| Formula | Space group | Case | Functional | net spin moment [μ_B/atom] | experiment |
|---|---|---|---|---|---|
| tetragonal RbScCuN2 | P-4m2, #115 | - | DFT (PBEsol) | 0.09 | - |
| monoclinic Mn2SSe | C2/m, #12 | -0.8% [001] uniaxial strain | DFT (PBEsol) | 0.00 | - |
| trigonal Cu2AgF3 | P-3m1, #164 | - | DFT (PBEsol) | 0.06 | - |
| tetragonal Fe5Co4Pt | P4/mmm, #123 | - | DFT-LDA | 2.04 | - |
| FeCo3Te8 | R-3 | - | PBE+U | 0.41 | - |
| orthorhombic ErTiC4 | Pmmm, #47 | in the ErHfC4 lattice | DFT (PBEsol) | 0.40 | - |
| cubic VTiSi | F-43m, #216 | - | r2SCAN meta-GGA | 1.43 | - |
| cubic HgFeAl4Se8 | F-43m, #216 | - | HSE06 hybrid DFT | 0.29 | - |
| L21 Ni2MnGa | - | biaxially strained by +3% in the (111) plane | DFT (PBEsol) | 1.02 | unstrained Ni2MnGa (Fm-3m): saturation moment per atom = 1.05 μB |
| orthorhombic CuCoPtNi | Pmmm, #47 | +1.5% equibiaxial strain in (100), other strain components zero | DFT-LDA | 0.66 | - |
| orthorhombic FeCoB2 | Pmn2_1, #31 | - | WC | 0.28 | - |
| orthorhombic Ru5Ga3 | Cmmm, #65 | - | DFT (PBEsol) | 0.25 | - |